Calculated properties

NiSeO4 [Cmcm] was studied in r2SCAN meta-GGA, where its energy of formation equals -0.9 eV/atom.
Bi10Se3 [R-3m] was studied in r²SCAN+D4, where its energy of formation equals -0.2 eV/atom.